r²SCAN+rVV10 run on W(110) with 0.9 Cl per nm² on its terrace, etch step *WO + *Cl → WOCl(g) (the W is an adatom, and takes Cl from the terrace), 1.13 nm² cell (remark: the saddle may be that of another motion) finished: QTAIM charge of the reacting W atom in the transition state = 0.51 e, QTAIM charge of the reacting Cl atom in the transition state = -0.65 e